First-principles data

The (0001) face of lanthanum(III) oxide (space group #167) (5.1 Å film) was studied in HISS+SOC, where its electron affinity (EA) equals 0.74 eV. As measured, La2O3 (P-3m1) has an electron affinity of 1.9 eV.
Within PBEsol, the (100) face of LuBiO₃ (space group #62) (12.2 Å film) is found to have a theoretical band gap of 2.35 eV.
MgCd₂ZnTe₃S (space group #8) was studied in PET-OMAD-S (machine-learned potential), where its cell volume per atom equals 29.7 Å³ per atom.
Within PBEsol, a neutral Cu vacancy in Ni3Cu (space group Cmmm) (32-atom cell, Ni-rich) is found to have an E_f of 1.67 eV.